DFT results

Formula	Symmetry	Method	Softest optical mode frequency at q = 0 (negative if unstable) [1/cm]
Cd$_3$Hg$_2$S$_2$Te$_3$	R3m	DFT (PBEsol)	16.35
CaPdNiAl$_5$	Imm2	SevenNet-0 (machine-learned potential)	77.82
TaIr	I4$_1$/amd	PET-OMat-S (machine-learned potential)	96.18
KLaSSe	R3m	PET-MAD-S 1.6 (machine-learned potential)	95.36
GdZnSn$_2$	P4/nmm	DFT (PBEsol)	56.02
HfCuGeSi	P4/nmm	SevenNet-0 (machine-learned potential)	77.07
PbSnSTe	P2$_1$/m	DFT (PBEsol)	34.04
Pt4Pd3	Immm	DFT (PBEsol)	40.71
TiZn$_6$	R-3m	SevenNet-0 (machine-learned potential)	56.51
Y$_3$Te$_2$S$_2$	C2/m	PET-OMat-S (machine-learned potential)	61.09
Ta6Cr5Mn	Immm	DFT (PBEsol)	109.8
V4WRu	P4/mmm	DFT (PBEsol)	89.73